{"formula": "monoclinic HfO2(001) on amorphous SiO2", "case": "Hf atom (bonded to 6 O at 2.06 to 2.33 Å and 1 Si at 2.86 Å; 2.0 Å from the defect's centre; 0.9 Å into the monoclinic HfO2 from the interface) at an O vacancy (charge -1; spin moment 1 μB; 0.6 Å into the amorphous SiO2 from the interface) in a stack", "xc": "PBEsol ΔSCF on HSE06 geometries", "remark": "atoms' shifts narrowly missed their lab check; one small model of the interface; the frozen core made Hf's shifts 21% too large in test molecules", "Hf 4f binding-energy shift excluding final-state screening, referenced to the average inside monoclinic HfO2 without the defect [eV]": -0.55, "Hf 4f final-state shift relative to the mean line of the defect-free monoclinic HfO2 interior [eV]": -0.45}